Simulation summary

We ran MACE-MPA-0 (machine-learned potential) on ordered Hg0.8Zn0.2S (R3m) ((10-10) plane strained biaxially by -1.6%) and found that its volume is 25.3 Å³ per atom.

We ran optB88-vdW on hafnium(IV) telluride (P-3m1) (remark: without LO-TO splitting) and found that its highest zone-center phonon is 174 cm⁻¹.